DFT results

Q: What does DD-PBE0 + transition-state theory with r2SCAN prefactors give for H_i in amorphous InGaZnO$_{4}$ with a low mass density of 5.24 g/cm³ (model 2 (168 atoms/cell)) (remark: a learned potential made the glass; the activation energy is too high, to judge by measurements)?
A: The log10(D [cm²/s]) (q = +1, T = 100 °C) is -16.1, the log10(D [cm²/s]) (q = +1, T = 200 °C) is -13.3, the log10(D [cm²/s]) (q = +1, T = 300 °C) is -11.5 and the log10(D [cm²/s]) (q = +1, T = 400 °C) is -10.1.